Computed values

We ran r2SCAN-L on titanium-site tungsten (13-fold site) in Ti$_6$FeIn$_2$ (P$\bar{6}$2m) (1 in 18) and found that its DOS within ~0.4 eV of E$_F$ is 1.133 states/eV per atom. We ran GGA-PBEsol on palladium-site copper in Na$_2$PdNiO$_4$ (P2/m) (16.7% Cu) and found that its DOS within ~0.4 eV of E$_F$ is 0.312 states/eV per atom, its spin polarisation of the electronic states near the Fermi level is 30.19 %, its total spin magnetic moment of the cell is 11.31 μ_B and its max. atomic spin moment m$_s$ is 1.399 μ_B. We ran LDA on a neutral copper-site vacancy (site 5 of 7) in Cu$_{14}$ZnSn (Amm2) (48-atom cell) and found that its DOS within ~0.4 eV of E$_F$ is 0.289 states/eV per atom. When gallium-site indium (5-fold site) in La$_2$Au$_4$ZnGa$_3$ (P$\bar{4}$m2) (1 in 12) is calculated with GGA-PBEsol, the DOS within ~0.4 eV of E$_F$ is 0.566 states/eV per atom. When Co$_2$V$_2$O$_7$ (C2/m) is calculated with GGA-PBEsol, the DOS within ~0.4 eV of E$_F$ is 0.699 states/eV per atom, the spin polarisation of the electronic states near the Fermi level is -89.24 % and the max. atomic spin moment m$_s$ is 2.411 μ_B. We ran r2SCAN+SOC on a neutral Zr vacancy (site 1 of 2) in Zr4N5 (C2/m) (27-atom cell) and found that its DOS within ~0.4 eV of E$_F$ is 0.355 states/eV per atom. When antimony-site indium in Hf$_2$Ti$_2$BiSb (I4mm) (1 in 5) is calculated with r2SCAN-L, the DOS within ~0.4 eV of E$_F$ is 0.696 states/eV per atom. We ran r2SCAN+SOC on Ba$_2$Au$_3$InGa$_4$ (P$\bar{4}$m2) and found that its DOS within ~0.4 eV of E$_F$ is 0.473 states/eV per atom. We ran r2SCAN+SOC on MoSi$_2$ (Pnma) and found that its DOS within ~0.4 eV of E$_F$ is 0.097 states/eV per atom. We ran GGA-PBEsol on Cu$_2$MnGaSe$_4$ (I$\bar{4}$2m) and found that its DOS within ~0.4 eV of E$_F$ is 0.338 states/eV per atom, its spin polarisation of the electronic states near the Fermi level is 69.74 % and its max. atomic spin moment m$_s$ is 3.834 μ_B. When In$_4$GaTe$_3$Se$_2$ (Cm) is calculated with mBEEF, the DOS within ~0.4 eV of E$_F$ is 0.406 states/eV per atom. We ran r²SCAN on InGe$_6$Te$_8$ (R$\bar{3}$) and found that its DOS within ~0.4 eV of E$_F$ is 0.345 states/eV per atom. We ran mBEEF on Co$_7$Cu (Fm$\bar{3}$m) and found that its DOS within ~0.4 eV of E$_F$ is 0.845 states/eV per atom, its spin polarisation of the electronic states near the Fermi level is -69.30 % and its max. atomic spin moment m$_s$ is 1.845 μ_B. We ran HSE06 on In substituting for Sn in SnGeTe3 (Ima2) (1 in 6) and found that its DOS within ~0.4 eV of E$_F$ is 0.214 states/eV per atom. When HfNbCoGe$_2$ (C2/m) is calculated with GGA-PBEsol, the DOS within ~0.4 eV of E$_F$ is 0.577 states/eV per atom. When palladium-site cobalt (site 1 of 4) in keithconnite (Pd$_{20}$Te$_7$) (1 in 20) is calculated with LDA, the DOS within ~0.4 eV of E$_F$ is 0.559 states/eV per atom, the spin polarisation of the electronic states near the Fermi level is -19.21 %, the total spin magnetic moment of the cell is 1.611 μ_B and the max. atomic spin moment m$_s$ is 1.471 μ_B.